Simulation summary

Crystal & Symmetry & System & Method & Remark & Result \\
\hline
corundum-type Ti2O3 & R-3c & (0001) surface, 6.9 Å film & SevenNet-0 (machine-learned potential) & - & surface energy γ 1.2 J m-2 \\
GeCr2SiTe6 & R3 & sheet, 1 layer & DFT-r2SCAN & - & largest single-site spin moment (m$_{max}$) 3.001 μB \\
niobium sulfide (NbS$_{2}$) & P4$_{2}$/mnm, #136 & (1 0 0)-oriented surface, 6.0 Å film & SevenNet-0 (machine-learned potential) & - & surface energy γ -0.1 J m-2 \\
VNbTa$_{2}$Ti$_{2}$C$_{6}$ & Amm2, #38 & neutral carbon-site vacancy (site 3 of 6), 24-atom cell, from the pure elements & DFT-PBEsol & doubtful: it relaxed to a cell whose proportions differ from the given one's by over 8% & defect formation energy 0.5 eV \\
NiPtGeSi & Pmc2$_{1}$, #26 & - & DFT-PBEsol & - & DOS near E$_{F}$ (about ±0.2 eV) 0.258 states/eV per atom \\
vanadium tantalum carbide (VTaC$_{2}$) & P4/mmm, #123 & (1 1 0)-oriented surface, 6.5 Å film & DFT-PBEsol & - & WF 3.9 eV \\
manganese vanadium indium boride (MnVInB$_{2}$) & C2/m, #12 & - & DFT-PBE & - & magnetic moment per atom 0.2 Bohr magnetons per atom \\
hafnium chromium nitride (Hf$_{2}$CrN$_{3}$) & P$\bar{3}$m1, #164 & - & DFT-PBE & - & magnetic moment per atom 0.3 Bohr magnetons per atom \\
iron nickel boride (Fe$_{3}$NiB$_{4}$) & Pm, #6 & carbon incorporated on the boron sublattice (site 1 of 4), 25% C & DFT (LDA) & - & DOS near E$_{F}$ (about ±0.4 eV) 0.706 states/eV per atom; spin polarisation of the electronic states near the Fermi level -31.35 %; total spin moment per cell 1.73 μB; largest single-site spin moment (m$_{max}$) 0.674 μB \\
YSc2InN4 & I4/mmm & (100) surface, 4.6 Å film & DFT-PBEsol & - & CBM depth below vacuum 2.3 eV \\
Pb2ZnO3 & P4mm & Ag substituting for Zn (site 1 of 2), 1 in 4 & PET-OMat-S (machine-learned potential) & doubtful: it includes the strain energy of another functional's geometry & ΔE$_{sub}$ 2.2 eV \\
WRe2 & P-3m1 & neutral H interstitial, 24-atom cell & DFT-PBEsol & - & maximum change in position of a host atom 0.041 Å \\